First-principles data

- the reaction Ru(chd)(CO)3* → Ru(CO)3* + chd* on Ru(0001) precovered with 7.5 O per nm², 1.59 nm² cell, chd: 1,3-cyclohexadiene: optB88-vdW//rev-vdW-DF2 (remark: the same calculation in rev-vdW-DF2 missed its lab check on clean surfaces' barriers; only an estimate, as no saddle converged; the clean surface's value is doubtful) transition-state destabilization relative to the clean surface, both energies referenced to the gas (positive = less stable) 1.80 eV
- the reaction Mo(PhEt)2* + O* → Mo(cyclo[C(CHCH3)CHCHCHCHCH])(PhEt)* + OH* on Mo(110) precovered with 9.1 O per nm², 1.75 nm² cell, PhEt: ethylbenzene: RPBE//rev-vdW-DF2 (remark: it binds differently on the clean surface; the clean surface's cell may differ in width) transition-state destabilization relative to the clean surface, both energies referenced to the gas (positive = less stable) 2.12 eV